DFT results

| compound | symmetry | functional | E_form [eV/atom] |
|---|---|---|---|
| Br1 Ca1 Cl1 O2 Sr2 | I4mm | r2SCAN | -2.85 |
| Ba2Bi2S5 | C2/m | PBEsol | -1.16 |